Computed values

HSE06 on r²SCAN geometries predicts that S_Sb at the Ga core of the 30° Shockley partial dislocation in cubic GaSb (gallium antimonide) in F4̄3m, no. 216 (Burgers vector 1/6⟨112⟩, line along ⟨110⟩, glide plane (111), core structure: glide set, with its core atoms paired along the line, one defect per 17.3 Å of line) (remark: not checked against measurements; an electronic state is unsure) has a most stable charge state (at the core, Fermi level at mid-gap) of 1 e and a most stable charge state (in the bulk, Fermi level at mid-gap) of 1 e.
r²SCAN+rVV10 on r²SCAN geometries gives iridium interstitial in amorphous Ga₂O₃ (Fermi level at the middle of the band gap) (remark: not checked against measurements; a learned potential made the glass) a most stable charge state of 3 e.
DD-PBE0 on r²SCAN geometries gives an interstitial Ga atom in Si-rich hydrogenated amorphous silicon nitride (a-SiN:H) containing 13 at.% H (Fermi level at the middle of the band gap) (remark: not checked against measurements; the glass is a bond-switching model) a most stable charge state of 1 e.
HSE06 on r²SCAN geometries predicts that Si-site As at the C core of the vacancy-type Frank partial dislocation in hexagonal SiC (silicon carbide) in P6₃mc, no. 186 (polytype 4H, Burgers vector b = 1/4[0001], line sense ⟨11-20⟩, fault lying in (0001), best core structure located, defects 12.3 Å apart along the core) (remark: not checked against measurements) has a most stable charge state (at the core, Fermi level at mid-gap) of 1 e, a most stable charge state (in the bulk, Fermi level at mid-gap) of 1 e and a transition level above the bulk valence band (+1/0, at the core) of 1.84 eV.
HSE06 on r²SCAN geometries gives an extra Ti atom in amorphous In2O3 (Fermi level at mid-gap) (remark: not checked against measurements; a learned potential made the glass; the cell was lower at charge +3, which isn't counted) a most stable charge state of 4 e.
HSE06 on r²SCAN geometries gives palladium interstitial at the 90° Shockley partial in cubic Ge (germanium) in Fd3̄m, no. 227 (Burgers vector 1/6⟨112⟩, line along ⟨110⟩, glide plane (111), core structure: glide set, with the double-period reconstruction, one defect per 16.1 Å of line) (remark: not checked against measurements; an electronic state is unsure) a most stable charge state (at the core, Fermi level at mid-gap) of 0.00 e and a most stable charge state (in the bulk, Fermi level at mid-gap) of 0.00 e.
DD-PBE0 on r²SCAN geometries gives an extra Ir atom in porous organosilicate glass (SiCOH) with two methyl groups to three Si (Fermi level at mid-gap) (remark: not checked against measurements; the glass is a bond-switching model) a most stable charge state of 1 e.
PBEsol on r²SCAN geometries predicts that calcium interstitial in amorphous LaAlO₃ (Fermi level at the middle of the band gap) (remark: not checked against measurements; a learned potential made the glass) has a most stable charge state of 2 e.
HSE06 on r²SCAN geometries predicts that zinc interstitial at the P-core 30-degree Shockley partial in cubic AlP (aluminum phosphide) in F4̄3m, no. 216 (Burgers vector 1/6⟨112⟩, line along ⟨110⟩, glide plane (111), core structure: glide set, with its core atoms paired along the line, one defect per 15.5 Å of line) (remark: not checked against measurements) has a most stable charge state (at the core, Fermi level at mid-gap) of 0.00 e, a most stable charge state (in the bulk, Fermi level at mid-gap) of 2 e and a transition level above the bulk valence band (+2/0, in the bulk) of 1.78 eV.
HSE06 on r²SCAN geometries gives ruthenium interstitial in amorphous SrTiO₃ (Fermi level at the middle of the band gap) (remark: not checked against measurements; a learned potential made the glass) a most stable charge state of 2 e.
r²SCAN+rVV10 on r²SCAN geometries predicts that an extra Ni atom in amorphous MgAl2O4 (Fermi level at mid-gap) (remark: not checked against measurements; a learned potential made the glass) has a most stable charge state of 1 e.
HSE06 on r²SCAN geometries predicts that indium interstitial in amorphous Y₂O₃ (Fermi level at the middle of the band gap) (remark: not checked against measurements; a learned potential made the glass) has a most stable charge state of 3 e.
DD-PBE0 on r²SCAN geometries gives an extra Ag atom in amorphous LaAlO3 (Fermi level at mid-gap) (remark: not checked against measurements; a learned potential made the glass) a most stable charge state of 1 e.
HSE06 on r²SCAN geometries gives interstitial Mo at the perfect screw dislocation in cubic Si (silicon) in Fd3̄m, no. 227 (Burgers vector 1/2⟨110⟩, line along ⟨110⟩, core structure: glide set, reconstructed with a double period, one defect per 15.4 Å of line) (remark: not checked against measurements) a most stable charge state (at the core, Fermi level at mid-gap) of 0.00 e, a most stable charge state (in the bulk, Fermi level at mid-gap) of 0.00 e and a transition level above the bulk valence band (+1/0, in the bulk) of 0.31 eV.
PBEsol on r²SCAN geometries predicts that Mn_i in a-SiN:H ([H] = 20 at.%) (Fermi level at the middle of the band gap) (remark: not checked against measurements; the glass is a bond-switching model; no lower charge was tried; the guest binds to a flaw of the glass in some cells) has a most stable charge state of 0.00 e.
HSE06 on r²SCAN geometries gives iridium interstitial in amorphous Y₂Si₂O₇ (Fermi level at the middle of the band gap) (remark: not checked against measurements; a learned potential made the glass) a most stable charge state of 1 e.
DFT (r2SCAN) gives an extra Ir atom in densified amorphous SiO₂ (Fermi level at the middle of the band gap) (remark: not checked against measurements; the glass is a bond-switching model) a most stable charge state of 0.00 e.
r²SCAN+rVV10 on r²SCAN geometries predicts that lanthanum interstitial in amorphous HfSiO₄ (Fermi level at the middle of the band gap) (remark: not checked against measurements; a learned potential made the glass) has a most stable charge state of 3 e.
HSE06 on r²SCAN geometries gives Zn_Ga at the P-core Lomer edge dislocation in cubic GaP (gallium phosphide) in F4̄3m, no. 216 (Burgers vector 1/2⟨110⟩, line along ⟨110⟩, glide plane (001), core structure: 5/7 ring, one defect per 15.4 Å of line) (remark: not checked against measurements; the crystal between the cell's cores is strongly sheared) a most stable charge state (at the core, Fermi level at mid-gap) of -1 e and a most stable charge state (in the bulk, Fermi level at mid-gap) of -1 e.
r²SCAN+rVV10 on r²SCAN geometries predicts that an extra Ru atom in amorphous GeSe (Fermi level at mid-gap) (remark: not checked against measurements; a learned potential made the glass) has a most stable charge state of 0.00 e.
PBEsol on r²SCAN geometries gives an interstitial Be solute atom in organically modified silicate glass (SiCOH) with two methyl groups to every three Si (Fermi level at the middle of the band gap) (remark: not checked against measurements; the glass is a bond-switching model; no lower charge was tried) a most stable charge state of 0.00 e.
DD-PBE0 on r²SCAN geometries gives barium interstitial in amorphous La₂O₃ (Fermi level at the middle of the band gap) (remark: not checked against measurements; a learned potential made the glass) a most stable charge state of 2 e.
HSE06 on r²SCAN geometries gives Sb_As at the Ga core of the 90° Shockley partial dislocation in cubic GaAs (gallium arsenide) in F4̄3m, no. 216 (Burgers vector 1/6⟨112⟩, line along ⟨110⟩, glide plane (111), core structure: glide set, with the double-period reconstruction, one defect per 16.0 Å of line) (remark: not checked against measurements) a most stable charge state (at the core, Fermi level at mid-gap) of 0.00 e, a most stable charge state (in the bulk, Fermi level at mid-gap) of 0.00 e and a transition level above the bulk valence band (+2/0, at the core) of 0.50 eV.
DFT (r2SCAN) predicts that an extra Fe atom in hydrogenated amorphous silicon carbonitride (SiCN:H) with 39% H (Fermi level at mid-gap) (remark: not checked against measurements; the glass is a bond-switching model) has a most stable charge state of 0.00 e.
HSE06 on r²SCAN geometries gives V_In at the In core of the 90° Shockley partial dislocation in cubic InP (indium phosphide) in F4̄3m, no. 216 (Burgers vector 1/6⟨112⟩, line along ⟨110⟩, glide plane (111), core structure: glide set, with the double-period reconstruction, one defect per 16.7 Å of line) (remark: not checked against measurements; a neighbour fills the vacancy at the core or in the bulk) a most stable charge state (at the core, Fermi level 64% of the way up the gap) of 1 e, a most stable charge state (in the bulk, Fermi level 64% of the way up the gap) of 1 e, a transition level above the bulk valence band (+3/+1, in the bulk) of 0.39 eV and a transition level above the bulk valence band (+1/-3, in the bulk) of 1.08 eV.
HSE06 on r²SCAN geometries gives one Ge interstitial in organosilicate glass (SiCOH) with one CH3 per Si (Fermi level at the middle of the band gap) (remark: not checked against measurements; the glass is a bond-switching model; no lower charge was tried) a most stable charge state of 0.00 e.
HSE06 on r²SCAN geometries gives an extra Ni atom in amorphous Ga2O3 (Fermi level at mid-gap) (remark: not checked against measurements; a learned potential made the glass) a most stable charge state of 2 e.
r²SCAN+rVV10 on r²SCAN geometries gives an extra La atom in amorphous Y2O3 (Fermi level at mid-gap) (remark: not checked against measurements; a learned potential made the glass) a most stable charge state of 3 e.
DFT (r2SCAN) predicts that an interstitial Sc atom in fluorinated silicate glass (SiOF) containing 7% F (Fermi level at the middle of the band gap) (remark: not checked against measurements; the glass is a bond-switching model) has a most stable charge state of 1 e.
PBEsol on r²SCAN geometries predicts that iridium interstitial in amorphous AlN (Fermi level at the middle of the band gap) (remark: not checked against measurements; a learned potential made the glass) has a most stable charge state of 0.00 e.
DD-PBE0 on r²SCAN geometries gives silver interstitial in amorphous Al₂O₃ (Fermi level at the middle of the band gap) (remark: not checked against measurements; a learned potential made the glass) a most stable charge state of 1 e.
HSE06 on r²SCAN geometries gives substitutional P on the S site at a perfect screw dislocation in cubic ZnS (zinc sulfide) in F4̄3m, no. 216 (Burgers vector 1/2⟨110⟩, line along ⟨110⟩, core structure: shuffle set, in the middle of a six-membered ring, one defect per 15.2 Å of line) (remark: not checked against measurements) a most stable charge state (at the core, Fermi level at mid-gap) of -1 e, a most stable charge state (in the bulk, Fermi level at mid-gap) of -1 e, a transition level above the bulk valence band (+1/-1, at the core) of 1.37 eV, a transition level above the bulk valence band (+1/0, in the bulk) of 0.04 eV and a transition level above the bulk valence band (0/-1, in the bulk) of 0.80 eV.